{"formula": "O-site N dopant in a-InGaZnO4 (270 K/ps quench)", "case": "4-fold O site, pre-defect distances 1.90/2.04 Å to Ga and 2.12/2.30 Å to In", "xc": "HSE06 (relaxed in HSE06)", "remark": "a learned potential made the glass; not checked against measurements, and a related check on crystals missed; one site in one model", "effective electron–electron correlation energy U [eV]": -0.69}